DFT results

With PET-OMat-S (machine-learned potential), we obtain for AuGaNi2 (space group P4/mmm, tetragonal) (+2.4% biaxial strain in the (001) plane) an energy relative to the unstrained cell of 7.694 meV/atom and a mean in-plane stress, positive in tension of 3.421 GPa.
Calculations on NbO6ScSr2 (space group R-3, rhombohedral) with SevenNet-l3i5 (machine-learned potential) yield a lowest optical phonon at the zone centre (negative if imaginary) of -31.13 cm⁻¹.
Calculations on L21 CuNi2Sb with DFT-PBEsol yield a lowest optical phonon at the zone centre (negative if imaginary) of 155.3 cm⁻¹.
Calculations on InPdTi (space group Cmcm, orthorhombic) with DFT-HSE06 (remark: doubtful: it includes the strain energy of another functional's geometry) yield an energy of formation of -0.56 eV/atom.
Calculations on ordered PbSnTe0.5SSe0.5 (space group Cm, monoclinic) with DFT-PBEsol yield a transverse speed of sound in a polycrystal of 2.055 km/s and an elastic Debye temperature of 226.7 K.
In the lab, unstrained MoO3 (Pnma) shows an electronic permittivity of 5.7 and a refractive index of 2.3. Calculations on β′-molybdenum trioxide (-1% biaxial strain in the (001) plane) with DFT-r2SCAN yield a lowest optical phonon at the zone centre (negative if imaginary) of 62.18 cm⁻¹, a mean electronic relative permittivity of 5.478 and a long-wavelength refractive index (mean over directions) of 2.340.
With GW (G0W0@r²SCAN), we obtain for CdF6Pd (space group R-3, rhombohedral) a theoretical band gap of 4.90 eV.
Calculations on AgCdCuSe4Si (space group I-4, tetragonal) with PET-OMat-S (machine-learned potential) yield a shear modulus (Hill average) of 19.80 GPa, a Young's modulus (Hill average) of 52.95 GPa, an elastic constant C11 of 72.02 GPa, an elastic constant C12 of 48.29 GPa, an elastic constant C13 of 44.87 GPa and an elastic constant C33 of 68.44 GPa.
Calculations on AgCdLiO2 (space group P3m1, trigonal) with MACE-MPA-0 (machine-learned potential) yield a volume of 13.6 Å³/atom.
Calculations on AsLaRu2Si (space group I4mm, tetragonal) with LDA+SOC yield a density of states within about 0.2 eV of the Fermi level of 0.463 states/eV per atom.
Calculations on rhombohedral nickel trifluoride (space group R-3c, rhombohedral) with HISS (remark: doubtful: the run may have ended in a false, metastable or unconverged electronic or spin state) yield a highest zone-centre vibration of the computed cell of 706.6 cm⁻¹.
With DFT-PBEsol, we obtain for Ba4O3Te (space group Pm-3m, cubic) a mean electron mass of 0.42 m_e.
Calculations on Na6H4IBr (space group C2/m) with PET-OMat-S (machine-learned potential) yield a volume of 20.4 Å³/atom.
With DFT-PBEsol, we obtain for BaNiPt2 (space group R-3m, rhombohedral) an elastic constant C13 of 7.75 GPa, an elastic constant C33 of 135.3 GPa, an elastic constant C44 of 7.17 GPa, a Drude plasma energy (mean over directions) of 4.955 eV, a Drude plasma energy (in the basal plane) of 5.988 eV and a Drude plasma energy (along c) of 1.393 eV.
Calculations on CaInNY2 (space group P4/mmm, tetragonal) with DFT-HSE06 yield a lowest optical phonon at the zone centre (negative if imaginary) of 107.1 cm⁻¹.
Calculations on Li3MoO3F3 (space group R3) (+2% biaxial strain in the (0001) plane, other dimensions held) with DFT-PBEsol yield a lowest optical phonon at the zone centre (negative if imaginary) of 142.4 cm⁻¹, a mean electronic relative permittivity of 2.938, a long-wavelength refractive index (mean over directions) of 1.714 and a birefringence (extraordinary less ordinary index) of -0.133.
Calculations on MgCdZnS3 (space group R3m) with DFT-PBEsol yield a mean electron mass of 0.18 m_e.
Calculations on AsAuKRb (space group P21/m, monoclinic) with DFT-PBEsol (remark: doubtful) yield a static permittivity of 12.8.
With PBEsol+DMFT, we obtain for CdMnO3Zn (space group P-3m1, trigonal) (on the lattice of MgCdZnO3) a largest lasting moment of a d shell in the paramagnet of 4.833 μB and a largest instantaneous moment of a d shell of 4.850 μB.
Calculations on BGa3P4 (space group Pmm2, orthorhombic) with DFT-PBEsol yield an energy of formation of -0.30 eV/atom.
Calculations on RbSSeY (space group R3m, rhombohedral) with DFT-PBEsol yield a bulk modulus of 43 GPa.
Calculations on B2F2O2PbS (space group Cm, monoclinic) with DFT (LDA) yield a volume of 11.8 Å³/atom.
Calculations on HfO6SnSr2 (space group C2/m, monoclinic) with DFT-r2SCAN yield a theoretical smallest direct gap of 5.010 eV.
With DSH, we obtain for AsGaSSe3 (space group P1, triclinic) (on the lattice of GaPSSe3) a theoretical band gap of 2.11 eV.